DFT results

formula & system & method & remark & Fermi contact hyperfine coupling a$_{iso}$ of ¹⁷O [MHz] & axial component of the ¹⁷O hyperfine tensor, (A∥ − A$_{iso}$)/2 [MHz] \\
\hline
corundum (Al$_{2}$O$_{3}$) & Cr replacing Al, charge -1, spin 2, about C1 symmetry, nucleus: O with 3 Al at 1.81 to 1.93 Å and 1 Cr at 2.17 Å, 2.17 Å from the atom with the most spin & r2SCAN on HSE06 geometries & in a test radical the isotropic part was over 25% off the all-electron value & -10.4 & -1.11 \\